First-principles data

Compound  Space group  Theory  Result
Ca8Ag2Bi  C2/m  r2SCAN meta-GGA  states at Fermi level with spin-orbit coupling 0.61 per eV per atom
cubic Ta3IrAl2C  Fd-3m  r2SCAN meta-GGA  quadrupole coupling size (Al) 2.47 MHz; highest NQR line (Al) 0.740 MHz; field gradient Vzz (C) -0.37 ×10²¹ V/m²; field gradient's asymmetry (C) 0.00
monoclinic NiPdNbTe3  P2_1/m  r2SCAN+rVV10  volume 23.7 Å³/atom
Ag2MgAsSe4  I-4  r2SCAN+rVV10  volume 26.2 Å³/atom